DFT results

* SnLaO (No. 129): r2SCAN energy of formation -2.36 eV/atom
* CuₓAg₁₋ₓGaS₂ (x = 0.125) (No. 122), chemically disordered alloy: r2SCAN energy of formation -0.64 eV/atom
* Cu₃Ba₂P₄ (No. 72): r2SCAN energy of formation -0.73 eV/atom
* NiₓMg₁₋ₓTiO₃ (x = 0.5) (No. 148), chemically disordered alloy: r²SCAN+U energy of formation -2.87 eV/atom
* (GaₓB₁₋ₓ)₂Se₃ (x = 0.75) (No. 9), chemically disordered alloy: r2SCAN energy of formation -0.53 eV/atom
* Pd₆Pr₃Sb₅ (No. 59): r2SCAN energy of formation -0.96 eV/atom
* La(CuₓPd₁₋ₓ)₂Si₂ (x = 0.75) (No. 139), chemically disordered alloy: r2SCAN energy of formation -0.70 eV/atom
* AlPO4 (P6222): r2SCAN energy of formation -2.85 eV/atom; vs measured: AlPO4 (phase not stated): formation enthalpy = -2.9949 eV/atom (single crystal, 298 K)
* BiCoO(AsO4) (P-1): r²SCAN+U energy of formation -1.48 eV/atom
* Sr2Ga2O5 (Pbca): r2SCAN energy of formation -2.60 eV/atom
* orthorhombic copper(II) niobate: r2SCAN energy of formation -2.41 eV/atom
* monoclinic germanium monoarsenide (No. 12): r²SCAN+rVV10 energy of formation -0.06 eV/atom
* Sc₉Te₂ (No. 36): r2SCAN energy of formation -0.51 eV/atom
* (NbₓSb₁₋ₓ)₂O₅ (x = 0.25) (No. 15), chemically disordered alloy: r2SCAN energy of formation -1.79 eV/atom
* Co0.5Zn0.5PtF6 (R-3), random alloy: r²SCAN+U energy of formation -1.93 eV/atom
* SbAs3Te6 (P21/m): r²SCAN+rVV10 energy of formation -0.01 eV/atom
* Bi2O3 (P-421c): r2SCAN energy of formation -1.27 eV/atom; vs measured: Bi2O3 (P21/c): formation enthalpy = -578.2 kJ/mol (298 K)
* Ir0.25Rh0.75O2 (P42/mnm), random alloy: r2SCAN energy of formation -0.97 eV/atom
* BiAuCu (No. 164): r²SCAN+rVV10 energy of formation 0.05 eV/atom
* Cr3SeBr7 (P3m1): r²SCAN+U+rVV10 energy of formation -0.94 eV/atom
* MoₓW₁₋ₓSe₂ (x = 0.629) (No. 160), chemically disordered alloy: r²SCAN+rVV10 energy of formation -0.70 eV/atom
* Ti1.5V2.5O7 (P1), random alloy: r²SCAN+U energy of formation -2.82 eV/atom
* TaCuS₃ (No. 11): r²SCAN+rVV10 energy of formation -0.86 eV/atom
* monoclinic yttrium sesquioxide (No. 12): r2SCAN energy of formation -3.84 eV/atom; vs measured: Y2O3 (Ia-3): formation enthalpy = -1907 kJ/mol, or -3.953 eV/atom (298 K)